Simulation summary

- NiTcO3 (P-1): r2SCAN+U calculated Eg^dir 1.49 eV